Within PET-MAD-S 1.6 (machine-learned potential), In5GaP4Bi2 (#156) (remark: without LO-TO splitting) is found to have a top zone-centre optical mode of 342 cm^-1.

Within HSE, LaLuO3 (Pmn21) is found to have a computed electronic band gap of 3.9 eV. Experiment gives LaLuO3 (perovskite, Pnma) an optical gap of 5.6 eV.

Pt2Mo-type MoNi2 (under biaxial strain of -4.5% in the (001) plane, other dimensions fixed) was studied in HSE (remark: without LO-TO splitting), where its top zone-centre optical mode equals 323 cm^-1.

Mg3S2Se (#160) was studied in r²SCAN, where its softest optical mode frequency at q = 0 (negative if unstable) equals 62.14 cm^-1.

BN (F-43m) (+3.6% uniaxial strain along [001], other dimensions held) was studied in HISS, where its computed electronic band gap equals 6.3 eV. Measurements on unstrained BN (zincblende, F-43m) find a band gap of 6.4 eV (300 K).

VWCN (#6) was studied in GGA-PBEsol (remark: doubtful), where its room-temperature resistivity equals 20 μΩ-cm.

Within GGA-PBEsol, Ba2PtO4 (Cmmm) (remark: doubtful: the gap is so narrow that the bands may be inverted) is found to have a hole effective mass (harmonic mean over directions) of 1.103 mₑ.

V4WRu (#65) (-1% isotropic strain within the (001) plane) was studied in HSE, where its computed electronic band gap equals 0.0 eV.